MS-PBEl gives Zr₂Hf₂S₃O₃ in #8 (remark: doubtful: it includes the strain energy of another functional's geometry) a mixing energy relative to HfZrS₃ and HfZrO₃ in the C2/m structure of 61.54 meV per atom.